Calculated properties

Task: estimate the PET-MAD-S 1.6 (machine-learned potential) result for orthorhombic CaYZn<sub>2</sub>Ga<sub>4</sub> (Amm2).
Answer: VRH shear modulus G 23.67 GPa, VRH-averaged elastic modulus E 63.26 GPa, Poisson's ratio (Hill) 0.336, polycrystalline longitudinal sound velocity 4.030 km/s, speed of sound (shear waves, polycrystal) 2.002 km/s and Debye temperature from elastic constants 251.0 K

Q: What does GGA-PBEsol give for cubic MnNi<sub>2</sub>Li (Fm-3m) (cell parameters taken from MnPd<sub>2</sub>Li)?
A: The compression modulus is 38 GPa.

Q: What does HSE06+D3(BJ) give for trigonal W<sub>2</sub>VSe<sub>4</sub>Te<sub>2</sub> (P3m1) (-3% (0001) biaxial strain, out-of-plane dimension fixed)?
A: The computed band gap E<sub>g</sub> is 0.00 eV.

Q: What does r²SCAN give for Si7Ge2Sn5 (R3m) (-2.4% biaxial strain in the (10-10) plane)?
A: The energy relative to the unstrained structure is 14.09 meV atom⁻¹ and the mean in-plane normal stress in the tension-positive convention is -3.719 GPa.